When ruthenium at an interstitial site (Ru<sub>i</sub>) in m-hafnium oxide (charge -1, spin 1/2, about C1 symmetry, nucleus: Ru with 4 O at 2.04 to 2.28 Å and 5 Hf at 2.59 to 2.76 Å, part of the defect and with the most spin) is calculated with PBEsol on HSE06 geometries (remark: transition-metal guests' couplings missed their lab check; this charge is never the stable one; the orbital term is left out, and may be large), the ¹⁰¹Ru isotropic hyperfine constant is -163 MHz and the ¹⁰¹Ru uniaxial hyperfine parameter (A∥ − A<sub>iso</sub>)/2 is -24.9 MHz. When ruthenium at an interstitial site (Ru<sub>i</sub>) in silicon-I (charge 0, spin 1, about Td symmetry, nucleus: Ru with 10 Si at 2.43 to 2.74 Å, part of the defect and with the most spin) is calculated with DD-PBE0 on HSE06 geometries (remark: transition-metal guests' couplings missed their lab check; the orbital term is left out, and may be large), the ¹⁰¹Ru isotropic hyperfine constant is 38.2 MHz and the ¹⁰¹Ru uniaxial hyperfine parameter (A∥ − A<sub>iso</sub>)/2 is 0.00 MHz.